DFT results

formula & case & functional & remark & result \\
\hline
[PtCl3(H2O)]- in aqueous media & square planar, spin multiplicity 1 & B3LYP-D4/C-PCM with 12 explicit outer waters & - & mean bond length from Pt to Cl 2.341 Å; mean bond length from Pt to water 2.085 Å; number of hydrogen bonds donated to the outer waters 2; number of hydrogen bonds accepted from the outer waters 7 \\
a-Si$_{3}$N$_{4}$ surface bearing 4.3 NH$_{2}$ groups and 4.3 NH groups per nm² & reaction N-H* + BCl3 → N-BCl2* + HCl, supercell area 1.16 nm², p$_{gas}$ = 10 Pa & transition-state theory on optB88-vdW//r2SCAN+rVV10 & r2SCAN+rVV10 missed its lab check on sticking probabilities; includes a surface proton's move; its edge-sharing tetrahedra may be unusually reactive; one patch of a glass that a learned potential made; the slab has a lower form & Arrhenius activation energy of the reaction from the adsorbed state (250 °C) 0.47 eV; log10 of the rate constant of the reaction from the adsorbed state in s⁻¹ (250 °C) 7.5 \\
Si–O bond cleavage in Si(OSiH$_{3}$)$_{2}$F-OSiH$_{3}$ (a cluster model of SiO$_{2}$) by F⁻ in aqueous solution & 1 M etchant, 3 more waters treated explicitly, associative channel & DLPNO-CCSD(T)/CBS//B3LYP-D4 plus ωB97M-V/SMD solvation & this method missed its lab check; the change with temperature is unreliable & log10 of the Eyring rate per bond in s⁻¹ (80 °C, 1 mol/L of etchant) -4.2 \\
otherwise H-covered Si(110) & reaction Si2H6(g) → SiH3* + SiH3* (dissociative adsorption) at two bonded surface atoms (bare Si and bare Si), 1.25 nm² cell & RPBE//r2SCAN+rVV10 & r2SCAN+rVV10 missed its lab check on barriers & activation barrier (from the adsorbed state) 0.45 eV; transition-state energy (relative to the separated reactants) 0.63 eV; reverse barrier 2.14 eV; overall barrier (largest rise from any state to a later one) 0.63 eV \\
gas-phase reaction Ge(OiPr)2 → Ge(OH)(OiPr) + propene & - & transition-state theory on PBE0-D3(BJ) & not checked against measurements & log10 of the high-pressure rate constant in s⁻¹ (200 °C) -13.9; log10 of the high-pressure rate constant in s⁻¹ (300 °C) -9.0; log10 of the high-pressure rate constant in s⁻¹ (400 °C) -5.6 \\
CNH$_{2}$ on Al-terminated Al$_{3}$Ti(110) & - & optB88-vdW//rev-vdW-DF2 & the same calculation in rev-vdW-DF2 missed its lab check & formation energy (against CH4(g), NH3(g) and H2(g)) 1.61 eV \\
the gas-phase dissociative ionization e⁻ + Al(allyl)2 → Al(allyl) + allyl⁺ + 2 e⁻ & - & B2GP-PLYP-D3(BJ)//ωB97X-D3(BJ) & not checked against measurements & thermochemical threshold energy at 0 K 9.14 eV \\
c-In$_{2}$O$_{3}$ & In vacancy complexed with F substituting for O, charge -1, spin 1/2, on the In site with 6 O at a mean 2.19 Å, about C1 symmetry, nucleus: O with 3 In at 2.10 to 2.11 Å, 2.99 Å from the atom with the most spin & HSE06 & this charge is never the stable one & principal ¹⁷O hyperfine value (smallest in size) -0.29 MHz; principal ¹⁷O hyperfine value (middle in size) -0.76 MHz; principal ¹⁷O hyperfine value (largest in size) -14.9 MHz; core-polarization part of the isotropic ¹⁷O hyperfine coupling 3.74 MHz \\